Simulation summary

compound; space group; method; E_f [eV/atom]
Cr2Rh9Pt; P-1; r2SCAN meta-GGA; -0.10
Ba3Au4In4; Immm; r2SCAN meta-GGA; -0.68
Sc2VCo3; R-3m; r2SCAN meta-GGA; -0.21
C₁₆H₁₅BrN₂S₂; P1̄; r²SCAN+rVV10; 0.00
Ra₃Mn₂RuO₉; R3m; r²SCAN+U; -2.32
ordered Cs₁.₅K₀.₅WS₄; P3̄m1; r²SCAN+rVV10; -1.16
Pu₂BrCl₄; R3̄m; r²SCAN+U; -2.31
ScOF; Pbca; r2SCAN meta-GGA; -4.05
Ce4Mn4O11; Pm; r²SCAN+U; -2.94
Ce₃NbO₇; Cmcm; r²SCAN+U; -3.67
Ba5SbP2; I4/mcm; r²SCAN+rVV10; -1.24
InTi₄S₈; R3̄m; r2SCAN meta-GGA; -1.43
Mg2Ni7P4; Pmn21; r2SCAN meta-GGA; -0.59
C₁₁H₉BrN₂O₂; P1̄; r²SCAN+rVV10; -0.16
ScNb₂B₆; P6/mmm; r2SCAN meta-GGA; -0.90
HfCu₂; I4/mmm; r2SCAN meta-GGA; -0.12
Co₆O₅F₇; P1; r²SCAN+U; -1.67
C₆H₈N₂O₂S₂; P2₁/c; r²SCAN+rVV10; -0.18
NiSe₅; Cmmm; r²SCAN+rVV10; -0.06
Y₂C; P6₃/mmc; r2SCAN meta-GGA; -0.39
La3PdPt3; Imm2; r2SCAN meta-GGA; -1.14
DyHg₂; P6/mmm; r2SCAN meta-GGA; -0.49
SrPt₂ZnSi₂; P3̄m1; r2SCAN meta-GGA; -0.78
CsCdPuTe₃; Cmcm; r²SCAN+rVV10; -1.19
TbSeBr; Pmmn; r²SCAN+rVV10; -2.17
AgPdPtO₄; Imma; r2SCAN meta-GGA; -0.47
Y3ScC2S2; P3m1; r2SCAN meta-GGA; -1.49
SrPd₂Ge; Pmmn; r2SCAN meta-GGA; -0.72
Rb₃Na₂NpF₉; P3̄m1; r2SCAN meta-GGA; -3.31
Ag₃RhCl₈; C222; r²SCAN+rVV10; -0.70
Ca4H5Si3B5O20; P1; r2SCAN meta-GGA; -2.65
Ba6RhO; P-31m; r²SCAN+rVV10; -0.73